MACE-MPA-0 (machine-learned potential) predicts that TaNbCo3Cu (space group R3m) (remark: without LO-TO splitting) has a highest optical phonon frequency at Γ of 350 cm-1.
DFT-LDA gives Ni<sub>2</sub>Mo<sub>3</sub>Nb<sub>4</sub> (space group P-3m1) (-2.25% [1-100] uniaxial strain, lateral dimensions fixed) a density of electronic states g(E) within roughly 0.2 eV on either side of the Fermi level of 1.072 states/eV per atom.
MACE-MPA-0 (machine-learned potential) predicts that SnZn<sub>2</sub>As<sub>3</sub> (space group Cc) has a mean atomic volume of 25.5 Å^3/atom.
DFT (r2SCAN) predicts that triclinic magnesium pyrovanadate (+1% [010] uniaxial strain, lateral dimensions fixed) has an E<sub>strained</sub> − E<sub>unstrained</sub> of 0.544 meV/atom and a uniaxial stress σ (positive in tension) of 1.392 GPa.
SevenNet-0 (machine-learned potential) predicts that CuPtW<sub>2</sub>Nb<sub>4</sub> (space group R-3m) has a mean atomic volume of 16.7 Å^3/atom.
DFT (PBEsol) predicts that Sr2MgSO6 (space group Fm-3m) has a shear modulus (VRH average) of 103.0 GPa, an E<sub>VRH</sub> of 251.8 GPa, an elastic modulus C<sub>11</sub> of 254.2 GPa, an elastic modulus C<sub>12</sub> of 99.05 GPa and an elastic modulus C<sub>44</sub> of 124.7 GPa.
DFT (r2SCAN) predicts that Sn<sub>3</sub>Cu<sub>5</sub>Ni<sub>4</sub> (space group P3m1) (-0.5% (11-20) biaxial strain) has a strain along the (11-20) plane normal of 0.491 %.
RPA@r2SCAN predicts that InGeP (space group R3m) has a structural energy difference relative to the P63mc form of -11.43 meV/atom.